Calculated properties

formula	system	functional	remark	¹⁷O quadrupolar coupling constant C_Q [MHz]
a-InGaZnO4 at a low density of 5.53 g/cm³	O atom (bonded to 2 In and 1 Ga at 1.85 to 2.09 Å), sample 3, generated by quenching, no defect introduced	HSE06 on r2SCAN geometries	such values missed their lab check; a learned potential made the glass	6.44